DFT results

formula & symmetry & case & functional & remark & result \\
\hline
BaCuAs2 & No. 63 & - & HSE06 & - & calculated band gap 0.0 eV \\
RbNaCa2AsSb & P4mm & - & r2SCAN & - & hole mass (harmonic mean over directions) 1.152 m_e \\
Y2VIr3 & No. 166 & - & PET-OMat-S (machine-learned potential) & - & shear modulus (Hill average) 73.26 GPa; Young's modulus (Hill average) 191.8 GPa; elastic constant C11 288.3 GPa; elastic constant C12 89.78 GPa; elastic constant C13 118.3 GPa; elastic constant C33 281.9 GPa \\
BaCd2Ge2 & No. 139 & - & r2SCAN & - & energy of formation -0.4 eV/atom \\
Ti2WPd & No. 71 & - & optPBE-vdW & - & density of states within about 0.4 eV of the Fermi level 0.601 states/eV per atom \\
CdYAsSe & No. 160 & - & PBEsol0 & - & calculated band gap 2.3 eV \\
HgBe3S2Se2 & No. 35 & - & HISS & - & mean electron mass 0.22 m_e \\
Ru2Al3 & No. 139 & (110) biaxial strain, ε = -1.5% & r2SCAN & - & strain normal to the (110) plane 0.885 % \\
hcp gold & - & ε_[11-20] = +1%, uniaxial & HSE06 & doubtful: the k-mesh, or the interpolation on it, may be too coarse & lowest optical phonon at the zone centre (negative if imaginary) 41.46 cm⁻¹ \\
LiGeNO & Pmmn & - & r²SCAN+D3(BJ) & - & mean electronic relative permittivity 4.731; long-wavelength refractive index (mean over directions) 2.175 \\
Zn6S3Se2Te & No. 157 & - & PET-OMat-S (machine-learned potential) & - & bulk modulus 58 GPa \\
Na2ZnSnS4 & No. 121 & - & B3LYP & - & bulk modulus 37 GPa \\
Nb3Mo3Al2 & No. 155 & same cell size and shape as W3Mo3Al2 & r2SCAN & - & phonon-limited resistivity at 300 K 86 μΩ cm \\
CuCNSe & No. 186 & - & PBEsol & - & static permittivity 6 \\
SrPd3Au2 & P6/mmm & - & PBEsol & without LO-TO splitting & top optical phonon 234 cm-1 \\
silver aluminium diselenide & No. 156 & ε_[1-100] = +0.75%, uniaxial & r2SCAN & - & energy relative to the unstrained cell 0.297 meV/atom; uniaxial stress, positive in tension 0.592 GPa \\
SiSn & No. 186 & (0001) biaxial strain, ε = -1% & LDA & - & calculated band gap 0.4 eV \\
Cu2SnSb & No. 166 & - & BEEF-vdW & - & volume 21 Å³/atom \\
Cd3GeI8 & R-3m & - & vdW-DF-cx & - & lowest optical phonon at the zone centre (negative if imaginary) 36.94 cm⁻¹ \\
YSbO4 & No. 14 & - & r2SCAN & - & calculated smallest direct gap 3.007 eV \\
TiNbSiC & No. 186 & - & PBEsol & without LO-TO splitting & top optical phonon 650 cm-1 \\
NaMgCuF6 & P312 & - & vdW-DF-C09 & - & lowest optical phonon at the zone centre (negative if imaginary) 108.0 cm⁻¹ \\
Mg2HgZnS4 & No. 160 & - & PET-MAD-S 1.6 (machine-learned potential) & without LO-TO splitting & top optical phonon 403 cm-1 \\
Tl2AlH5 & No. 123 & - & LDA & - & bulk modulus 31 GPa \\